{"formula": "In2Ga2Se3Te", "sg": "P3m1, #156", "case": "manganese substituting for indium (site 1 of 2), 1 of 8 replaced", "xc": "rSCAN", "remark": "doubtful", "cell spin magnetic moment [μB]": 4.014}
{"formula": "W2Se3Te", "sg": "P3m1", "case": "V substituting for W (next to 3 Se and 3 Te), 1 in 8", "xc": "rev-vdW-DF2", "remark": "doubtful: the moment doesn't fit the electron count, so bands are partly filled on this k-mesh", "cell spin magnetic moment [μB]": 0.629, "maximum site-projected spin moment [μB]": 0.268}
{"formula": "ZrSn2S4Se2", "sg": "P3m1, #156", "case": "neutral tin interstitial, 36-atom supercell", "xc": "PBE+D3(BJ)", "remark": "doubtful", "cell spin magnetic moment [μB]": 0.441, "maximum site-projected spin moment [μB]": 0.051}
{"formula": "InGaO3 (indium gallium oxide)", "sg": "Cm, #8", "case": "neutral indium-site vacancy (4-fold site), 30-atom supercell", "xc": "DFT (PBEsol)", "cell spin magnetic moment [μB]": 3, "maximum site-projected spin moment [μB]": 0.654}
{"formula": "wurtzite silicon carbide", "case": "indium substituting for silicon, 1 of 18 replaced", "xc": "DFT (PBE)", "remark": "doubtful: the moment doesn't fit the electron count, so bands are partly filled on this k-mesh", "cell spin magnetic moment [μB]": 0.768, "maximum site-projected spin moment [μB]": 0.071}
{"formula": "MoN (molybdenum mononitride)", "sg": "P6_3/mmc, #194", "case": "manganese substituting for molybdenum (site 1 of 2), doped at 1 in 16, biaxially strained by -0.8% in the (0001) plane", "xc": "HSE06 hybrid DFT", "cell spin magnetic moment [μB]": 3.925, "maximum site-projected spin moment [μB]": 3.704}
{"formula": "LiCr3O8 (lithium chromium oxide)", "sg": "Pnnm, #58", "case": "neutral oxygen-site vacancy (site 1 of 3), 48-atom supercell", "xc": "r2SCAN meta-GGA", "remark": "not the ground state", "cell spin magnetic moment [μB]": 14, "maximum site-projected spin moment [μB]": 2.292}
{"formula": "LiNbO3-type magnesium metasilicate", "case": "neutral silicon-site vacancy, 40-atom supercell", "xc": "r2SCAN+D3(BJ)-ATM", "cell spin magnetic moment [μB]": 4, "maximum site-projected spin moment [μB]": 0.490}
{"formula": "ordered GaSe0.875S0.125", "sg": "P3m1, #156", "case": "arsenic substituting for selenium (site 4 of 7), dopant: As, 14.3%", "xc": "PBE+D3(BJ)", "remark": "doubtful", "cell spin magnetic moment [μB]": 0.100, "maximum site-projected spin moment [μB]": 0.017}
{"formula": "Ga4TeSe2S", "sg": "P3m1", "case": "neutral Ga-on-Se antisite (site 1 of 2), 32-atom cell", "xc": "DFT-LDA", "remark": "doubtful: the moment doesn't fit the electron count, so bands are partly filled on this k-mesh", "cell spin magnetic moment [μB]": 0.765, "maximum site-projected spin moment [μB]": 0.216}
{"formula": "CoSO", "sg": "P3m1, #156", "case": "neutral sulfur-site vacancy, 27-atom supercell", "xc": "rev-vdW-DF2", "cell spin magnetic moment [μB]": 3.617, "maximum site-projected spin moment [μB]": 0.541}
{"formula": "CaMgF4 (calcium magnesium fluoride)", "sg": "P4/mmm, #123", "case": "sodium substituting for calcium, 1 of 4 replaced", "xc": "vdW-DF2", "cell spin magnetic moment [μB]": 0.914, "maximum site-projected spin moment [μB]": 0.079}
{"formula": "Ba2ZrTiO6 (barium zirconium titanium oxide)", "sg": "P4mm, #99", "case": "tantalum substituting for titanium, 1 of 4 replaced", "xc": "DFT (PBEsol)", "remark": "doubtful", "cell spin magnetic moment [μB]": 0.332, "maximum site-projected spin moment [μB]": 0.068}
{"formula": "t-zirconia", "case": "neutral lithium interstitial defect, 24-atom supercell", "xc": "r2SCAN+rVV10", "remark": "doubtful", "cell spin magnetic moment [μB]": 1}
{"formula": "willemite-II silicon nitride", "sg": "I-43d, #220", "case": "vanadium substituting for silicon, 1 of 12 replaced", "xc": "DFT (PBE)", "cell spin magnetic moment [μB]": 0.999, "maximum site-projected spin moment [μB]": 0.933}
{"formula": "In2Ga5P7 (indium gallium phosphide)", "sg": "Imm2, #44", "case": "neutral indium-site vacancy, 28-atom supercell", "xc": "r2SCAN meta-GGA", "remark": "doubtful: the moment doesn't fit the electron count, so bands are partly filled on this k-mesh", "cell spin magnetic moment [μB]": 1.148, "maximum site-projected spin moment [μB]": 0.353}
{"formula": "Mo2SeTe3", "sg": "P3m1", "case": "Bi substituting for Te (site 6 of 6), 1 in 18", "xc": "HSEsol", "remark": "doubtful", "cell spin magnetic moment [μB]": 1}
{"formula": "LaYTa2O8 (lanthanum yttrium tantalum oxide)", "sg": "P2, #3", "case": "chlorine substituting for oxygen (site 1 of 4), dopant: Cl, 6.25%", "xc": "vdW-DF-C09", "cell spin magnetic moment [μB]": 1, "maximum site-projected spin moment [μB]": 0.567}
{"formula": "ilmenite-type ZnGeO3", "sg": "R-3", "case": "Ga substituting for Ge, 25% Ga", "xc": "DFT (PBE)", "cell spin magnetic moment [μB]": 0.997, "maximum site-projected spin moment [μB]": 0.120}
{"formula": "InGa2N3 (indium gallium nitride)", "sg": "P6_3mc, #186", "case": "carbon substituting for nitrogen (next to 1 Ga and 3 In), 1 of 18 replaced", "xc": "DFT-LDA", "remark": "doubtful: the moment doesn't fit the electron count, so bands are partly filled on this k-mesh", "cell spin magnetic moment [μB]": 0.746, "maximum site-projected spin moment [μB]": 0.327}
{"formula": "TlSbO2", "sg": "P4mm, #99", "case": "zinc substituting for thallium, ε_biaxial = -2.25%, strain plane (001) in the ordered-cell basis, Zn doping level 25%", "xc": "rev-vdW-DF2", "cell spin magnetic moment [μB]": 0.903, "maximum site-projected spin moment [μB]": 0.139}
{"formula": "LiAlO2", "sg": "P41212", "case": "Co substituting for Al, 1 in 8", "xc": "DFT-LDA", "cell spin magnetic moment [μB]": 4, "maximum site-projected spin moment [μB]": 2.788}
{"formula": "Li4PbSe2I2", "sg": "P4/mmm, #123", "case": "antimony substituting for selenium, dopant: Sb, 25%", "xc": "DFT (PBEsol)", "cell spin magnetic moment [μB]": 1, "maximum site-projected spin moment [μB]": 0.204}
{"formula": "NaLi7O4", "sg": "P-43m", "case": "Cd substituting for Na, 1 in 4", "xc": "LAK", "cell spin magnetic moment [μB]": 1, "maximum site-projected spin moment [μB]": 0.194}
{"formula": "CdIn2S4 (cadmium indium sulfide)", "sg": "I4_1/amd, #141", "case": "phosphorus substituting for sulfur, 1 of 16 replaced", "xc": "DFT (PBE)", "cell spin magnetic moment [μB]": 0.998, "maximum site-projected spin moment [μB]": 0.231}
{"formula": "ordered GaSe0.625S0.375", "sg": "P1, #1", "case": "bromine substituting for sulfur (site 2 of 3), 1 of 6 replaced", "xc": "DFT-LDA", "remark": "doubtful: the moment doesn't fit the electron count, so bands are partly filled on this k-mesh", "cell spin magnetic moment [μB]": 0.547, "maximum site-projected spin moment [μB]": 0.038}
{"formula": "Ta2O5 (tantalum pentoxide)", "sg": "Pbam, #55", "case": "chlorine substituting for oxygen (site 1 of 3), 1 of 20 replaced", "xc": "DFT (PBEsol)", "cell spin magnetic moment [μB]": 0.907, "maximum site-projected spin moment [μB]": 0.197}
{"formula": "ordered WS1.5Se0.5", "sg": "C2/m, #12", "case": "iron substituting for tungsten (next to 4 S and 2 Se), 1 of 8 replaced", "xc": "PBE+D3(BJ)", "cell spin magnetic moment [μB]": 2, "maximum site-projected spin moment [μB]": 1.771}
{"formula": "KO (potassium peroxide)", "sg": "P-62m, #189", "case": "nitrogen substituting for oxygen (site 1 of 2), 1 of 18 replaced", "xc": "DFT (PBE)", "cell spin magnetic moment [μB]": 1}
{"formula": "InScAlN3 (indium scandium aluminum nitride)", "sg": "P3m1, #156", "case": "zinc substituting for aluminum, 1 of 4 replaced", "xc": "DFT (PBE)", "remark": "doubtful", "cell spin magnetic moment [μB]": 0.411, "maximum site-projected spin moment [μB]": 0.029}
{"formula": "antifluorite potassium sulfide", "case": "neutral potassium-site vacancy, 24-atom supercell", "xc": "TPSS", "cell spin magnetic moment [μB]": 0.993, "maximum site-projected spin moment [μB]": 0.105}
{"formula": "Hf5S2Se8", "sg": "P3m1", "case": "Sb substituting for Se (site 2 of 8), 12.5% Sb", "xc": "PBE+D3(BJ)", "remark": "doubtful", "cell spin magnetic moment [μB]": 0.291, "maximum site-projected spin moment [μB]": 0.095}